First-principles data

compound	space group	system	theory	remark	result
Ba3CaFe2S9	P3m1	-	rMS-RPBEl	not the ground state	magnetic moment 0.00 μ_B/atom
Zn3Al	C2/m	-	HISS	-	mean atomic volume 15.5 A^3/atom
BaSr2In3Sn3H3	R3	-	PBE0+SOC	-	mean atomic volume 25.4 A^3/atom
NiPtAs2	P-3m1, #164	-	GGA-PBEsol	-	lowest zone-center optical phonon frequency (negative if imaginary) 66.97 cm-1
Sr2Zn3	P-3m1, #164	-	r²SCAN	-	phonon-induced electrical resistivity parallel to the basal plane at 300 K 19.43 μΩ cm; 300 K lattice-scattering resistivity along c 44.24 μΩ cm; λep 0.436; conduction-electron mean free path at 300 K 7.141 nm
ReCrB2	Amm2, #38	-	GGA-PBEsol	-	density of states within about 0.2 eV of the Fermi energy 0.599 states/eV per atom; mean Fermi velocity ⟨vF⟩ 4.346 10⁵ m/s; VRH shear modulus G 194.2 GPa; VRH Young's modulus 492.0 GPa; νH 0.267; speed of sound (longitudinal, polycrystalline) 7.152 km s⁻¹
ZrHfN2	R-3m, #166	-	PET-OMAD-S (machine-learned potential)	-	mean atomic volume 11.6 A^3/atom
CsKBrI	R3m, #160	ε = +2% along [0001], all other strain components zero	HSE	-	computed E_gap 4.70 eV
CdHgO2	P63/mmc, #194	-	GGA-PBEsol	-	lowest zone-center optical phonon frequency (negative if imaginary) 13.82 cm-1
ScGaAlN3	Imm2, #44	uniaxial strain ε = +0.75% along [010]	GGA-PBEsol	-	distance from N to its farthest first-shell neighbor 2.190 angstrom; average transverse strain -0.198 %
Cu2ZnSiS4	Pmn21	+0.75% uniaxial strain along [001]	AM05	-	strain energy 0.482 meV atom⁻¹; tension-positive uniaxial stress 1.049 GPa
Ba2Ag2S2Se	C2/m	-1.5% biaxial strain in the (001) plane	DFT-LDA	-	strain energy 4.161 meV atom⁻¹; average in-plane stress (tensile positive) -1.690 GPa
Y4As3S	Cmmm, #65	-	WC	doubtful: it includes the strain energy of another functional's geometry	E_f -1.77 eV atom⁻¹
Fe5NiGa2	I4/mmm, #139	-1% isotropic strain within the (100) plane	r2SCAN+rVV10	-	density of states within about 0.2 eV of the Fermi energy 0.525 states/eV per atom; spin polarisation near the Fermi level -59.99 %; highest spin moment of any atom 2.659 Bohr magnetons; strain energy 2.846 meV atom⁻¹; average in-plane stress (tensile positive) -4.062 GPa
Tl2Se	P-3m1	-	r²SCAN	-	density of states within about 0.2 eV of the Fermi energy 0.042 states/eV per atom
Ti4TaV3C4	R3m, #160	-	GGA-PBEsol	-	density of states within about 0.4 eV of the Fermi energy 0.810 states/eV per atom
BaRhInSn	R3m, #160	-	GGA-PBEsol	-	lowest zone-center optical phonon frequency (negative if imaginary) 79.92 cm-1; phonon-induced electrical resistivity parallel to the basal plane at 300 K 37.80 μΩ cm; 300 K lattice-scattering resistivity along c 92.70 μΩ cm; λep 0.644; conduction-electron mean free path at 300 K 4.224 nm
Nb4Ni	Fmmm, #69	8 GPa	GGA-PBEsol	-	computed E_gap 0.00 eV
SrCaNCl	R-3m, #166	-	DD-r2SCANH	-	computed E_gap 4.05 eV
Ca2CuPtN	P4/mmm, #123	-	HSE	without LO-TO splitting	highest phonon wavenumber at q = 0 (without LO–TO splitting) 686 cm-1
Y2PtCuAl4	Amm2	-	GGA-PBEsol	-	density of states within about 0.2 eV of the Fermi energy 0.277 states/eV per atom; VRH shear modulus G 63.72 GPa; VRH Young's modulus 158.3 GPa; νH 0.242; speed of sound (longitudinal, polycrystalline) 5.479 km s⁻¹; vt (polycrystal) 3.196 km s⁻¹
PdPt2Cu	P4/mmm	-	RPA@r2SCAN	-	energy relative to the composition-weighted average of Pd3Cu and Pt3Cu in their Pm-3m forms 4.925 meV atom⁻¹
BaV2O6	C2/m, #12	-	PET-OMat-S (machine-learned potential)	-	mean atomic volume 19.0 A^3/atom
CoRh3Fe2Ga2	Fmmm, #69	-	r²SCAN	-	mean atomic volume 13.1 A^3/atom
SrH2PbO2BrCl	Cm, #8	-	HSE03	-	VRH shear modulus G 10.94 GPa; VRH Young's modulus 28.53 GPa; highest zone-center phonon frequency of the computed cell 3818 cm-1; energy relative to the composition-weighted average of SrH2PbO2Br2 and SrH2PbO2Cl2 in their Cm forms 3.803 meV atom⁻¹; νH 0.303; speed of sound (longitudinal, polycrystalline) 2.846 km s⁻¹
MnRh	Pm-3m	-	SevenNet-l3i5 (machine-learned potential)	not the ground state	highest zone-center phonon frequency of the computed cell 189.6 cm-1
VMoGe4	Cmmm, #65	-	r²SCAN	-	λep 0.235; conduction-electron mean free path at 300 K 8.441 nm
SrCa3Ag6Ga2	R3m, #160	-	WC	doubtful: it includes the strain energy of another functional's geometry	E_f -0.33 eV atom⁻¹
Hf2Mn3Fe	R-3m, #166	ε = +2% along [0001], all other strain components zero	r²SCAN	doubtful; without LO-TO splitting	highest phonon wavenumber at q = 0 (without LO–TO splitting) 317 cm-1
MgCdSn2P4	I-4, #82	-	PET-OMAD-S (machine-learned potential)	without LO-TO splitting	highest phonon wavenumber at q = 0 (without LO–TO splitting) 360 cm-1
Cd2MnS3	P63mc, #186	-	SOGGA	not the ground state	highest spin moment of any atom 4.285 Bohr magnetons
SrCa2S3	P-3m1, #164	-	GAM	-	E_f -1.82 eV atom⁻¹